compound; symmetry; system; theory; remark; result
ordered Ta₀.₅Nb₀.₅P; Imm2; ε_[010] = +4.5%, uniaxial; r2SCAN; -; volume per atom 16.1 Å3/atom
HfZr3S8; P-43m; -; PBEsol; -; lowest q = 0 optical phonon frequency ν_opt (minus sign if imaginary) 23.42 cm⁻¹
ordered Sn₀.₁Si₀.₄Ge₀.₅; I4̄; ε_[001] = -0.8%, uniaxial; r2SCAN; -; volume per atom 22.5 Å3/atom
CuIn; P4/mmm; started as Cmmm; LDA; doubtful: it includes the strain energy of another functional's geometry; E − E(P4/mmm) -0.44 meV per atom
BiInSb2Te6; -; sheet, +2.4% biaxial strain in its plane; PBEsol; doubtful; electron affinity 4.68 eV
MoSSe; P6₃mc; -; rev-vdW-DF2; doubtful: it includes the strain energy of another functional's geometry; ΔE_f -0.85 eV/atom
PbCdSeTe; R3m; -; PET-MAD-S 1.6 (machine-learned potential); -; bulk elastic modulus 48 GPa
LuNbO4; Cmmm; -; PBE; -; ΔE_f -3.04 eV/atom